First-principles data

Calculations on Ni5 Pt1 Ti6 [P-1] with r²SCAN yield a mean atoms-in-molecules (AIM) basin volume for Ti of 10.2 Å³, a mean atoms-in-molecules (AIM) basin volume for Ni of 16.3 Å³ and a mean atoms-in-molecules (AIM) basin volume for Pt of 22.8 Å³.